clean Si(001)-(2×1) surface, reaction SiH4(g) → SiH3* + H* (dissociative adsorption) at facing atoms of two dimer rows (bare Si and bare Si), in-plane supercell area 2.36 nm² by r2SCAN+rVV10 (remark: a state with two lone dangling bonds may have a lower, spin-polarized form) -> zero-point vibrational energy (ZPVE) correction to the reaction energy of the product relative to the separated reactants 0.06 eV
clean Si(001)-(2×1) surface, reaction SiH2Cl2(g) → SiHCl2* + H* (dissociative adsorption) at neighbouring atoms of two dimers in one row (bare Ge and bare Ge), in-plane supercell area 2.36 nm² by r2SCAN+rVV10 (remark: a state with two lone dangling bonds may have a lower, spin-polarized form) -> zero-point vibrational energy (ZPVE) correction to the reaction energy of the product relative to the separated reactants 0.01 eV